Si, indium-carbon pair (In_Si–C_i), charge -1, Cs symmetry, local vibrational mode: the 3rd highest of 3, mostly of atoms other than the defect's C by PBEsol at r²SCAN's lattice -> harmonic vibrational frequency (64-site supercell, single k-point) 534 cm^-1
amorphous SiO2 surface carrying 4.1 × 10¹⁴ OH/cm², band of the antisymmetric deformation of CH3 bonded to C (mixed with the scissor of CH2 bonded to C and N; 4 modes per cell) at the reacting site after the step O-H* + O-Hf(NEtMe)3* → (O)2Hf(NEtMe)2* + HNEtMe (earlier: Hf(NEtMe)4 binds at O-H and loses NEtMe as HNEtMe), in-plane cell area of 1.5 nm² by r²SCAN+rVV10 (remark: such values missed their lab check in r2SCAN+rVV10; one small patch, and a learned potential made the glass; the product may have lower forms) -> intensity-weighted mean harmonic frequency 1485 cm^-1, harmonic wavenumber with deuterium substituted for hydrogen 1076 cm^-1